First-principles data

Q: What does r2SCAN ΔSCF on r2SCAN+rVV10 geometries give for a Mn atom (in C5H5Mn; bonded to 5 C, and to Si of the surface) of the adsorbed product of the step Si-H* + MnCp2 → Si-Mn(C5H5)* + CpH on silicon (100) surface in the 2×1 reconstruction with one hydrogen atom bonded to each dimer atom (coverage 0.85 per nm²) (remark: its lab check passed, but had no case like this; its calibration, in a metal, may not carry over; the product may have lower forms; less sure, as electrons probably drifted into a level that the hole pulls down; about the mean of a spin-split line; less sure for a transition metal in a compound)?
A: The Mn 2p3/2 core ionization energy (relative to the vacuum level of the surface with no adsorbate, calibrated using one experimental peak) is 645.41 eV.

Task: estimate the CCSD(T)//ωB97X-D3(BJ) result for the gas-phase dissociative ionization e⁻ + Si(OH)(OEt)2 → Si(OEt)2⁺ + OH + 2 e⁻ (remark: not checked against measurements).
Answer: thermochemical reaction threshold ΔE(0 K) 11.75 eV

Q: What does RPBE//rev-vdW-DF2 give for the reaction Si2H6* + F* → SiH3SiH2* + HF* on Si-terminated Mo3Si(110) precovered with 14.8 F per nm² (1.35 nm² cell) (remark: the surface itself rearranges; the layer rearranges into a lower form than its reference; it may split as it lands; the layer has a lower arrangement that the search missed; the barrier may be too high, as the path starts above the reactants' lowest state; the layer rearranges into a higher form than its reference, and a lower one may exist; may include a further rebuilding of the surface)?
A: The Ea relative to separately adsorbed reactants is 2.85 eV.

Q: What does HSE06-D3//r2SCAN+rVV10 give for Zr(NMe2)4 adsorbed on amorphous HfO2 with 6.7 F per nm² (coverage 0.84 per nm², intact) (remark: not checked against measurements; one small patch, and a learned potential made the glass; the surface is metastable, as it has a lower form)?
A: The E_slab+ads − E_slab − E_ads,free is -3.00 eV.

Q: What does rev-vdW-DF2 give for CH2OH adsorbed on Ir(111) precovered with 2.9 CH2CHCH2 per nm² (1.03 nm² cell)?
A: The sum of net atomic Bader charges over the adsorbate is -0.14 e, the ΔΦ (after minus before adsorption) is -0.03 eV and the harmonic ν_max of the adsorbate is 3527 1/cm.

Q: What does rev-vdW-DF2 give for the reaction EtCpH* → (EtCp)* + H* on Si-terminated NiSi2(111) precovered with 13.0 Si per nm² (1.15 nm² cell, EtCpH: 1-ethylcyclopentadiene) (remark: not checked against measurements; the surface itself rearranges; the layer rearranges into a higher form than its reference, and a lower one may exist)?
A: The ΔE of reaction with adsorbates at infinite separation is 0.29 eV.

Task: estimate the optB88-vdW//rev-vdW-DF2 result for AlH2_ads → AlH_ads + H_ads on aluminum-terminated NiAl(100) (remark: this method puts whole depositions too far uphill).
Answer: ΔE of reaction with adsorbates at infinite separation -0.33 eV

Q: What does r2SCAN + Kubo-Greenwood on PBEsol geometries give for vanadium atoms randomly occupying molybdenum lattice sites in cubic Mo (molybdenum) in Im-3m (25.0 per 100 lattice sites, atoms at rest, averaged over directions)?
A: The ρ_res is 6.3 μΩ·cm and the residual resistivity per unit defect concentration is 0.25 μΩ cm per % of sites.

Task: estimate the DD-PBE0 result for the chlorine-on-oxygen substitutional defect in amorphous indium-gallium-zinc oxide (In:Ga:Zn molar ratio of 3:2:1) (at an O site originally bonded to Ga at 1.89 Å, Zn at 1.94 Å, In at 2.18 Å, In at 2.49 Å) (remark: a learned potential made the glass; not checked against measurements; one site in one model; includes a lasting rearrangement of the glass).
Answer: Fermi level, counted upwards from the conduction band minimum, at which the ion takes two electrons and parts into a neutral O vacancy and a distant ion (charge +1) 0.38 eV

Task: estimate the DFT-r2SCAN result for an O atom (bonded to 2 In, 1 Ga and 1 Zn; 3.07 Å from the defect) at an O vacancy (charge +2; the missing O was bonded to 1 In and 2 Ga; nearest metals Ga at 2.0 Å, In at 2.1 Å, In at 2.8 Å, Ga at 3.0 Å and Ga at 3.1 Å) in InGaZnO4 quenched into the amorphous state at 270 K ps⁻¹ (remark: such values missed their lab check; a learned potential made the glass).
Answer: electric quadrupole coupling constant C_Q of the O-17 nucleus 4.08 MHz and η (EFG) 0.33

Q: What does r2SCAN on r2SCAN+rVV10 geometries give for an unsupported (100) nanosheet comprising 6 cationic layers of orthorhombic Pca21-Hf0.5Zr0.5O2 (polar axis c, Hf and Zr in alternate planes, with 3 H2O taken up on each face per 26 Å² cell) (remark: the same calculation in r2SCAN+rVV10 missed its lab check; the bare film is only metastable)?
A: The E_ads per H2O on the clean slab (negative if exothermic) is -1.119 eV.

Q: What does r2SCAN on HSE06 geometries give for the H-F pair (H_i–F_O) in hexagonal germanium oxide (charge +1, spin 1/2, about C1 symmetry, nucleus: Ge with 3 O at 1.76 to 1.94 Å, part of the defect and with the most spin) (remark: this charge is never the stable one)?
A: The nuclear quadrupole coupling constant CQ of ⁷³Ge is -63.8 MHz and the net unpaired spin inside the atomic Voronoi polyhedron is 0.461 electrons.

Q: What does optB88-vdW//rev-vdW-DF2 give for the surface reaction CH3CH2OH(ads) → CH3CHOH(ads) + H(ads) on Cp-covered Rh(111) (1.9 Cp nm⁻²) (1.57 nm² cell) (remark: the same calculation in rev-vdW-DF2 missed its lab check on clean surfaces' barriers)?
A: The forward activation barrier from the adsorbed reactant is 0.72 eV and the reverse activation energy relative to the separately adsorbed products is 0.75 eV.

Task: estimate the DFT-HSE06 result for interstitial oxygen near the interface between SiO2 and Si(110) (1.2 Å into the Si from interface 2, bonded to 2 Si at charge 0, bonded to 2 Si at charge -2) (remark: one site in one model; its rebonding leaves an atom further out short of a bond).
Answer: total spin magnetic moment (q = -2) 0.00 μ_B, d(O–Si), shortest bond of the O atom, q = -2 1.692 angstrom and q_IAO(O), charge state -2 -0.95 e

Task: estimate the optB88-vdW//rev-vdW-DF2 result for the reaction 2 Ni(CH2CHCH2)Cp(g) + 101/14 Al(CH3)3(g) → Ni2Al3(s) + 2 Al(CH3)2Cp(g) + 31/14 AlCp(g) + 11/14 H2(g) + 88/7 CH4(g) (remark: this method missed its lab check, putting depositions too far uphill).
Answer: electronic contribution to the reaction energy -7.70 eV, free energy of reaction, ΔGr, at 200 °C and a partial pressure of 1 bar for each gas -10.66 eV, free energy of reaction, ΔGr, at 300 °C and a partial pressure of 1 bar for each gas -11.26 eV and free energy of reaction, ΔGr, at 400 °C and a partial pressure of 1 bar for each gas -11.83 eV

Task: estimate the PBEsol ΔSCF on r2SCAN+rVV10 geometries result for a C atom (in CH3; bonded to 3 H, and to Ga of the surface) of reacted SiHMe3 (split into C2H7Si (on N) and CH3 (on Ga)) on clean (10-10) surface of GaN (coverage 1.01 per nm²) (remark: not checked against measurements; other products may be lower).
Answer: core-level C 1s binding-energy shift (relative to C bonded to 3 H and Si in gaseous SiHMe3) -1.35 eV

Q: What does DFT-PBEsol give for vacancy-assisted diffusion of substitutional S on Si sites in 3C-silicon carbide in F-43m (path: the lowest for long-range travel, charge +1) (remark: not checked against measurements)?
A: The lowest principal value of the elastic dipole difference, saddle point minus orientation-averaged ground state (positive = expansive) is -7.3 eV, the middle eigenvalue of ΔP = P_saddle − ⟨P_ground state⟩, with ⟨ ⟩ the average over orientations (positive for lattice expansion) is 11.8 eV and the maximum eigenvalue of the elastic dipole difference P_saddle − ⟨Pgs⟩, with ⟨ ⟩ the average over orientations (positive = expansive) is 24.9 eV.

Task: estimate the RPBE result for diffusion of the interstitial H along the (011) twin boundary in C54 TiSi2 (with a the shortest axis and c the longest) (remark: not checked against measurements).
Answer: E_seg relative to the same defect in bulk TiSi2 (negative = bound) -0.43 eV

Task: estimate the DFT-r2SCAN result for an O atom (bonded to 2 In and 1 Zn; 1.93 Å from the defect) at interstitial H (charge +1; as a hydroxyl; nearest metals Ga at 2.4 Å, Zn at 2.4 Å, Zn at 2.7 Å, In at 3.0 Å and In at 3.2 Å) in a-In–Ga–Zn–O with cation ratio In:Ga:Zn = 3:1:1 (remark: not checked against measurements; a learned potential made the glass; without the cell's charged background, about 0.2 eV higher per unit of positive charge; with the core hole its sign may differ).
Answer: initial-state chemical shift of the O 1s binding energy from its mean in the defect-free film 0.11 eV and change in the atom's initial-state O 1s binding energy on introducing the defect 0.25 eV

Task: estimate the DFT-HSE06 result for a K dopant on a Te site in alpha-tellurium dioxide in P41212.
Answer: most positive stable charge state 1 e and lower limit of the stable charge states -3 e

Task: estimate the r2SCAN molecular dynamics result for the recoil ejection of Zr from the surface of reconstructed bare monoclinic ZrO2(001) (kick along the outward normal to the Zr atom, which has 5 Zr-O bonds to the surface and lies 0.92 Å below the highest atom, 1.07 nm² cell at 0 K, one trajectory after a recoil of 12.57 eV, the departing fragment being the kicked atoms with any ligands that hung on them, less any that have broken away) (remark: may be off, as the trajectory didn't conserve energy well).
Answer: surface-normal kinetic energy of the escaping fragment at 110.25 fs 1.50 eV, surface-normal kinetic energy of the escaping fragment at 140.15 fs 1.33 eV, surface-normal kinetic energy of the escaping fragment at 174.64 fs 0.84 eV and surface-normal kinetic energy of the escaping fragment at 220.82 fs 0.58 eV

Q: What does optB88-vdW//rev-vdW-DF2 give for Ru(tmm)(CO)3 adsorbed on Ru(10-15) precovered with 2.4 tmm per nm² (1.69 nm² cell, tmm: trimethylenemethane) (remark: the same calculation in rev-vdW-DF2 missed its lab check on clean surfaces; a ligand is bound by another atom than usual)?
A: The chemisorption or physisorption energy (negative if bound) is -2.95 eV.

Q: What does PBEsol ΔSCF on r2SCAN+rVV10 geometries give for a surface Zn atom (bonded to 3 O, and to C of the adsorbate; 0.3 Å above the adsorbate-free surface's top heavy atom) beside the adsorbed product of the step AlMe2(OiPr) → AlMe(OiPr)* + Me* on clean wurtzite ZnO(10-10) (coverage 0.75 per nm²) (remark: its lab check passed, but had no case like this; the product may have lower forms)?
A: The Zn 2p3/2 binding energy shift relative to the substrate peak is -0.04 eV.

Q: What does HISS give for near-interface As_Si in the SiO2/Si3N4 system (1.1 Å into the amorphous SiO2 from interface 2, at a site bonded to 1 N + 3 O) (remark: one site in one model; the same calculation in HSE06 missed its lab check)?
A: The (+1/0) charge transition level above the a-Si3N4 VBM is 1.50 eV and the (0/-1) charge transition level above the a-Si3N4 VBM is 1.65 eV.